hydroxylated MgO(111), with 13.1 bridging OH per nm², band of the Hf-O stretch of O bonded to Hf and three Mg (mixed with the Mg-O stretch of O bonded to Hf and three Mg; skeletal bend at Mg bonded to six O; one mode per cell) at the reacting site after the step O-H* + HfCl4 → O-HfCl3* + HCl, 0.9 nm² supercell by rev-vdW-DF2 (remark: such values missed their lab check in r2SCAN+rVV10; the product may have lower forms) => ω_harm 697 cm^-1
gas-phase dissociation TePhCl → TePh + Cl by B2GP-PLYP-D3(BJ)//ωB97X-D3(BJ) (remark: not checked against measurements) => 0 K bond dissociation energy 2.55 eV
SiC [F-43m], P on Si's site at the Si core of the 90° Shockley partial, Burgers vector 1/6⟨112⟩, line along ⟨110⟩, glide plane (111), core structure: glide set, with the double-period reconstruction, one defect per 12.3 Å of line by DFT-r2SCAN => dNN(P) at the dislocation core, q = +1 1.80 Å, Löwdin atomic charge of P at the dislocation core (defect charge state +1) 0.91 e, separation between the most favourable binding site and the centre of the dislocation core in charge state +1 2.3 Å, excess Voronoi volume, in the undecorated dislocation core, of the lowest-energy site for defect charge +1 13.9 %
second transition state in the aqueous cleavage of the Si-Si bond of SiF3-SiH2PH2 (a cluster model of phosphorus-doped silicon) by HF2⁻, 3 further explicit waters, etchant at 1 mol/L, associative path; at this point: Si-F forms and H transfer by B3LYP-D4/C-PCM => silicon–silicon separation along the bond to the leaving group 2.360 Å, abs(ν_imag) 140 cm^-1, silicon–fluorine separation along the forming bond 2.373 Å, angle between the incoming and leaving groups at the reaction center 78 deg
Si-site Mn at the commensurate MoSi2(110)/TaN(0001) heterointerface, with tetragonal MoSi2 and Ta-terminated TaN of WC type, solute coverage 1 atom per 0.71 nm², 4:9 coincidence cell, 0.1° rotation, TaN strained 2.8% and 2.5% by DFT-PBEsol (remark: not checked against measurements; an idealized interface, with no sites tried inside the TaN) => E_seg at the most stable segregation site, relative to a substitutional site in bulk MoSi2 (negative if bound) -1.38 eV
Si(100)-(2×1), with one NH2 and one H on each dimer, and every NH2 on the same side of the row, band of the bend of SiH bonded to three Si (2 modes per cell) at the reacting site after the step N-H* + Hf(NEtMe)4 → N-Hf(NEtMe)3* + HNEtMe, 1.2 nm² cell by DFT-PBEsol (remark: not checked against measurements; the product may have lower forms) => infrared intensity I⊥ (per cell, field perpendicular to the surface plane) 0.3 km/mol
gas-phase insertion MoCp2Cl2 + SiH2 → Mo(SiH2Cl)Cp2Cl by r2SCAN-D4//ωB97X-D3(BJ) (remark: the same calculation in ωB97M-V missed its lab check on transition metals' reaction enthalpies) => enthalpy of reaction at 298 K -343.1 kJ mol⁻¹
gallium zinc oxide (amorphous, 1 Ga per 2 Zn), O atom (of a hydroxyl; neighbours Zn at 2.06 Å (which has 4 O), Zn at 2.08 Å (4 O), Zn at 2.08 Å (4 O); H at 0.968 Å; 0.97 Å from the defect) at interstitial H (charge -1; as a hydroxyl; nearest metals Zn at 2.4 Å, Zn at 2.6 Å, Zn at 2.6 Å, Zn at 2.6 Å and Zn at 2.7 Å) by HSE06 ΔSCF on r2SCAN geometries (remark: a learned potential made the glass; metals trap two of the electrons, and in HSE06 such forms are almost never as stable as charge +1; includes a lasting rearrangement of the glass; without the cell's charged background, about 0.2 eV higher per unit of positive charge) => O 1s core-level binding energy shift relative to the O average in the defect-free film 1.00 eV
isolated Sb adatom at the B-type step (triangular microfacet) on Ru(0001) by RPBE (remark: not checked against measurements) => adatom binding energy at the foot of the step, relative to the free atom (negative if bound) -4.428 eV
SiH3SiHSiH3 adsorbed on Si-terminated NiSi2(111) precovered with 5.2 CH2CHCH2 per nm², 1.15 nm² cell by r2SCAN+rVV10//rev-vdW-DF2 (remark: the same calculation in rev-vdW-DF2 missed its lab check on clean surfaces; the surface itself rearranges; the layer has a lower arrangement that the search missed; the search may have missed a lower arrangement of the layer) => energy of formation from SiH4(g) and H2(g) 0.47 eV, coverage-induced change in adsorption energy from the clean surface (positive if weaker) 1.37 eV
zinc-blende CdTe, La incorporated on the Cd sublattice (La_Cd) by DD-RSH-CAM => shortest La–Te bond length, q = +1 3.04 Å, La dopant offset from the lattice site at q = +1 0.17 Å
hydroxylated α-Al2O3(0001), with 15.3 bridging OH per nm², band of the bend of OH bonded to two Al (the higher in wavenumber of 2 such; one mode per cell) at the reacting site after the step O-H* + RuCp2 → O-Ru(C5H5)* + CpH, 1.4 nm² cell by DFT-PBEsol (remark: not checked against measurements; the product may have lower forms; less sure, as it couples to atoms that were held) => infrared intensity I⊥ (per cell, field perpendicular to the surface plane) 3.6 km/mol